B3PW91 gives SnSi5 [P3m1] (-1.5% equibiaxial strain in (0001)) a computed smallest direct gap of 1.647 eV.
r2SCAN+SOC predicts that KTlH2Br4 [I422] has an electron effective mass of 0.68 m_e.
GGA-PBEsol gives K2NaI2Br [Immm] a bulk modulus of 14 GPa.
r²SCAN predicts that B4PAs2Sb [Pmm2] has a formation energy of -0.02 eV/atom.
r²SCAN predicts that AlN [P42/mnm] (-2% equibiaxial strain in (110)) has an energy relative to the unstrained cell of 13.40 meV/atom and a mean in-plane stress, positive in tension of -9.915 GPa.
v2-sregTM gives VAg2 [P6/mmm] (remark: not the ground state; doubtful) a density of states within about 0.2 eV of the Fermi level of 0.655 states/eV per atom and a mean Fermi velocity of 2.663 10⁵ m/s.
r²SCAN predicts that La2PdZnAs2O2 [P-4m2] (-0.8% uniaxial strain parallel to [100]) has a volume of 18.8 Å³/atom.
r2SCAN+rVV10 gives NiC2N2SeS [Cm] (+1.5% uniaxial strain parallel to [010]) a lattice constant a of 10.50 Å, a lattice constant b of 3.744 Å, a lattice constant c of 6.072 Å, a density of 3.170 g/cm³, a mean distance to the nearest neighbour of 1.432 Å and a shortest distance from N to its first shell of neighbours of 1.162 Å.